First-principles data

* diamond cubic elemental silicon (space group Fd-3m), O_i–Te_Si center, charge 0, Cs symmetry, local vibrational mode: the highest of 2, an asymmetric Si-O-Si stretch: PBEsol at r2SCAN's lattice harmonic frequency calculated in the 64-atom host supercell with one k-point 1053 cm⁻¹
* α-cristobalite SiO2(101) surface with 4.9 single silanol groups per nm², band of the Si-O stretch of O bonded to Hf and Si (mixed with the Hf-O stretch of O bonded to Hf and Si; one mode per cell) at the reacting site before the step O-HfCl3* + NH3 → O-HfCl2(NH2)* + HCl (earlier: HfCl4 binds at O-H and loses Cl as HCl), lateral cell size 1.6 nm²: PBEsol (remark: such values missed their lab check in r2SCAN+rVV10) harmonic normal-mode frequency 1008 cm⁻¹
* aminated monoclinic HfO2(001), with 3.8 bridging NH2 and 3.8 bridging OH per nm², band of the scissor of NH2 bonded to two Hf (4 modes per cell), lateral cell size 1.1 nm²: rev-vdW-DF2 (remark: such values missed their lab check in r2SCAN+rVV10) intensity-weighted average harmonic wavenumber 1520 cm⁻¹
* HfZrO4 (space group Pc), vacancy of O next to interstitial H, polar orthorhombic phase, Hf and Zr in alternate (001) planes, charge +1, at a 3-fold site of O, C1 symmetry, local vibrational mode: the 3rd highest of 3: r²SCAN (remark: the H fills the vacancy; the structure may be metastable in r2SCAN; may lie within the host's longitudinal optical band) mode frequency (harmonic) 809 cm⁻¹
* wurtzite GaN (space group P63mc), B on Ga's site next to interstitial H, charge +1, Cs symmetry, local vibrational mode: the 3rd highest of 13: HSE06 at r2SCAN's lattice mode frequency (harmonic) 955 cm⁻¹
* β-trisilicon tetranitride, H_i–C_Si center, charge -3, C1 symmetry, local vibrational mode: the 3rd highest of 3 found about its light atoms, a bend or wag of H across its bond to C: r²SCAN (remark: further local modes may be missing) mode frequency (harmonic) 1269 cm⁻¹, ω_harm (¹²C → ¹³C at the defect's C) 1266 cm⁻¹, harmonic vibrational frequency with one ¹⁴N atom 1.53 Å from the defect's C replaced by ¹⁵N 1266 cm⁻¹
* saturated AlN(10-10) with one Al–NH2 bond per topmost Al and one N–H bond per topmost N, band of the bend of NH bonded to three Al (the 2nd highest in wavenumber of 3 such; one mode per cell) at the reacting site after the step N-H* + HfCl4 → N-HfCl3* + HCl, lateral cell size 0.9 nm²: PBEsol (remark: the product may have lower forms) harmonic normal-mode frequency 996 cm⁻¹
* clean Si0.5Ge0.5(001)-2×1, band of the antisymmetric deformation of GeH3 bonded to Si (2 modes per cell) at the reacting site after the step GeH4(g) → GeH3* + H* (at the two atoms of one dimer (bare Si and bare Si)), lateral cell size 2.5 nm²: PBEsol (remark: the product may have lower forms) intensity-weighted average harmonic wavenumber 842 cm⁻¹
* 4H-SiC(11-20) surface with all other sites capped by H, band of the rock of SiH3 bonded to C (mixed with the motion of the slab's own bonds; the higher in wavenumber of 2 such; one mode per cell) at the reacting site after the step SiH4(g) → SiH3* + H* (at two bonded surface atoms (bare Si and bare C)), lateral cell size 1.1 nm²: rev-vdW-DF2 (remark: the product may have lower forms) harmonic normal-mode frequency 633 cm⁻¹
* monoclinic gallium sesquioxide, Vac_Ga–N_O center, charge +4, at a 4-fold site of Ga and a 4-fold site of O, C1 but nearly Cs symmetry, local vibrational mode: the 2nd highest of 3: RPBE at r2SCAN's lattice (remark: its lab check passed, but had no case like this) mode frequency (harmonic) 1290 cm⁻¹
* hydroxylated α-Al2O3(0001), with 15.3 bridging OH per nm², band of the bend of OH bonded to two Al and Hf (mixed with the skeletal bend at CH bonded to two C; the 3rd highest in wavenumber of 3 such; 3 modes per cell) at the reacting site after the step O-H* + Hf(MeCp)2Me(OMe) → O-Hf(MeCp)2(OMe)* + CH4, 1.4 nm² cell: PBEsol (remark: such values missed their lab check in r2SCAN+rVV10; the product may have lower forms) intensity-weighted average harmonic wavenumber 838 cm⁻¹
* m-zirconium(IV) oxide, Nb_Zr–C_O center, charge -1, at a 4-fold site of O, C1 symmetry, local vibrational mode: the only one, mainly a stretch of Nb-C: r²SCAN (remark: its lab check passed, but had no case like this) mode frequency (harmonic) 888 cm⁻¹, ω_harm (¹²C → ¹³C at the defect's C) 860 cm⁻¹
* A-lanthanum sesquioxide, Al_La, charge 0, C3 but nearly C3v symmetry, local vibrational mode: the highest of 3, 2-fold degenerate: RPBE at r2SCAN's lattice (remark: its lab check passed, but had no case like this) mode frequency (harmonic) 655 cm⁻¹
* gaseous PF2Br, name: bromodifluorophosphine: ωB97X-D3(BJ) harmonic normal-mode frequency no. 1 of 6 counted from the lowest 226 cm⁻¹, harmonic normal-mode frequency no. 2 of 6 counted from the lowest 249 cm⁻¹, harmonic normal-mode frequency no. 3 of 6 counted from the lowest 392 cm⁻¹, harmonic normal-mode frequency no. 4 of 6 counted from the lowest 471 cm⁻¹, harmonic normal-mode frequency no. 5 of 6 counted from the lowest 861 cm⁻¹, harmonic normal-mode frequency no. 6 of 6 counted from the lowest 872 cm⁻¹
* diamond-cubic germanium, O_i–O_i center, at the measured lattice, charge 0, Cs symmetry, local vibrational mode: the highest of 4, shared by the defect's O and O: PBEsol harmonic frequency calculated in the 64-atom host supercell with one k-point 743 cm⁻¹